{"formula": "Ga₂GeSe", "sg": "#122", "xc": "r2SCANh", "remark": "without LO-TO splitting", "highest-frequency Γ mode without LO–TO splitting [1/cm]": 301}